DFT results

Q: What does collision-limit rate theory on r²SCAN-D4//ωB97X-D3(BJ) give for the gas-phase ligand exchange Ti(N(CH3)2)2Cl2 + AlCl3 → Ti(N(CH3)2)Cl3 + Al(N(CH3)2)Cl2 (remark: not checked against measurements; no saddle was found, and the real rate may be far lower; the pair may be trapped as a complex)?
A: The log10 of an upper limit on the rate constant (cm³ molecule⁻¹ s⁻¹) at 100 °C in the high-pressure limit is -9.9, the log10 of an upper limit on the rate constant (cm³ molecule⁻¹ s⁻¹) at 200 °C in the high-pressure limit is -9.9, the log10 of an upper limit on the rate constant (cm³ molecule⁻¹ s⁻¹) at 300 °C in the high-pressure limit is -9.8 and the log10 of an upper limit on the rate constant (cm³ molecule⁻¹ s⁻¹) at 400 °C in the high-pressure limit is -9.8.